Calculated properties

a (10-10)-oriented intermetallic SrPd₂Ga surface (P6₃/mmc) (11.3 Å film) was studied in HSE06, where its density of states within about 0.2 eV of the Fermi energy equals 0.448 states/eV per atom.

intermetallic CsKMgPb (Pm) was studied in r2SCAN, where its unit-cell parameter a equals 7.397 Å, its b-axis length equals 6.793 Å and its lattice constant c equals 7.399 Å.

Within PBEsol, a tungsten substitutional on potassium in cubic perovskite KTaO₃ (1 in 8) (remark: doubtful: the moment doesn't fit the electron count, so bands are partly filled on this k-mesh) is found to have a net spin magnetic moment per cell of 3.74 μB and a maximum spin magnetic moment on a single atom of 2.712 μB.

a (001)-oriented intermetallic Cu₂Al surface (Cmcm) (6.4 Å film) was studied in r2SCAN, where its density of states within about 0.2 eV of the Fermi energy equals 0.382 states/eV per atom.

Within PBEsol, Sr2ZnPBi (P21/m) (remark: doubtful: the gap is so narrow that the bands may be inverted) is found to have a directionally averaged hole effective mass (harmonic mean) of 0.065 m_e.

a (110)-oriented intermetallic V₃Al surface (P4/mmm) (4.3 Å film) was studied in r2SCAN, where its surface energy equals 2.32 J m-2.

Within r2SCAN+rVV10, an antimony substitutional on selenium in a sheet of CrSeBr (1 in 12) (remark: doubtful: it includes the strain energy of another functional's geometry) is found to have a ΔE_sub of 2.50 eV.

a (10-10)-oriented intermetallic Rh₂Pt₇ surface (P-31m) (8.2 Å film) was studied in r2SCAN, where its mean nearest-neighbor separation equals 2.646 Å, its geometric slab thickness excluding atomic radii equals 6.722 Å and its shortest interatomic distance equals 2.565 Å.